Simulation summary

- m-hafnium oxide, H_i-V_Hf, spin state with total moment 0 μB for defect charge +1 and 1 μB for defect charge 0, metastable form of the defect at charge +1: DD-r²SCAN (remark: may be a broken-symmetry spin state; the host also self-traps holes; such values missed their lab check) vertical excitation energy from the VBM to the defect level, initial charge state +1 1.92 eV
- amorphous In-Ga-Zn oxide (In:Ga:Zn = 4:1:1), O atom (neighbours Ga at 1.85 Å (which has 4 O), In at 2.10 Å (4 O), In at 2.49 Å (6 O)), defect-free, quenched sample 7, 1 eV broadening, energy scale calibrated to ZnO's measured peak: r²SCAN with a full core hole (remark: not checked against measurements; a learned potential made the glass) oxygen K-edge photoabsorption cross section at peak 1 of 4 1.13 Mb, peak absorption cross section at the oxygen K edge (2nd peak out of 4) 0.62 Mb, oxygen K-edge X-ray absorption cross section at peak 3 of 4 0.48 Mb, cross section at the 4th of 4 maxima in the O K-edge XANES 0.36 Mb